First-principles data

We ran r2SCAN on C-for-Si substitution at the (131) twin interface in TiSi₂ with the C54 structure (substituting on the most compressed Si site, one solute atom per 0.73 nm², with a the shortest axis and c the longest) (remark: not checked against measurements; the solute relaxes over 1 Å off that site) and found that its segregation energy from its most stable form, off the lattice sites beside an empty Si site, in bulk TiSi2 (negative if bound) is -1.32 eV.